First-principles data

## Al4NiSi2Ti2 (I4/mmm, tetragonal)
r²SCAN results
magnetic moment: 0.00 Bohr magnetons per atom

## La2TiVO6 (P21/c)
r²SCAN results
magnetic moment: 0.00 Bohr magnetons per atom

## OsZn (R-3m, rhombohedral)
r²SCAN results
magnetic moment: 0.00 Bohr magnetons per atom

## LuAuO2 (R-3m)
r²SCAN results
magnetic moment: 0.00 Bohr magnetons per atom